DFT results

The Mo<sub>i</sub> defect in alpha-Al<sub>2</sub>O<sub>3</sub> (space group R-3c) (charge +1, spin 1/2, about Ci symmetry, nucleus: Al with 6 O at 1.83 to 2.00 Å, 2.85 Å from the atom with the most spin, mean of 2 alike) was studied in HSE (remark: the sign means little, as η is near 1), where its quadrupole coupling constant C<sub>Q</sub>(²⁷Al) equals -2.36 MHz and its asymmetry of the EFG tensor equals 0.92.